* SnGe [P63mc], at 1.5 GPa: GFN1-xTB (tight binding) volume 27.7 Å³/atom
* PBr3 [P63], -0.5% biaxial strain in the (0001) plane: PET-OMat-S+D3(BJ) (machine-learned potential) volume 33.1 Å³/atom
* TiRuBi2O6 [R-3]: DFT-PBEsol volume 11.8 Å³/atom
* AlBN2 [P3m1], -2.4% (0001) biaxial strain: WC volume 7.9 Å³/atom
* SnPt3Nb3GeSi2 [Pm]: PET-OMat-S (machine-learned potential) (remark: doubtful: it relaxed to a cell whose proportions differ from the given one's by over 8%) volume 17.5 Å³/atom
* InPt5Si [P4/mmm]: SevenNet-l3i5 (machine-learned potential) volume 16.3 Å³/atom
* NbSiC2 [P-4m2]: DFT-PBE volume 12.5 Å³/atom
* TiZrPb2O6 [P4/mmm], under 7.5 GPa: DFT (LDA) volume 12.4 Å³/atom